1. Ta solute at the bcc Mo Σ7 (321)[-111] STGB, substituting for Mo, 2.69 solute atoms per nm²: r²SCAN d_min(Ta-Mo) 2.72 Å, Q_Bader of solute Ta 0.68 e, normal expansion relative to the clean grain boundary -0.01 Å